Simulation summary

Q: What does r2SCAN+rVV10 give for K2 Np1 Te4 Tl1 in No. 10?
A: The D(EF) with spin-orbit interaction is 0.39 per eV per atom.